silver copper indium telluride (AgCuIn2Te4) (space group I-42m), (100) face, 15.8-Å-thick slab | HSE | ionization potential 5.67 eV
(10-10) intermetallic CoAl5 surface (space group P-3m1), 4.9-Å-thick slab | r²SCAN (remark: doubtful) | magnetization M 0.19 μ_B/atom